Calculated properties

When the (010) monoclinic Ge3Se4 surface (C2/m, #12) (3.7 Å film) is calculated with DFT (PBEsol) (remark: doubtful), the near-Fermi-level density of states (DOS, window half-width ≈ 0.2 eV) is 0.341 states/eV per atom.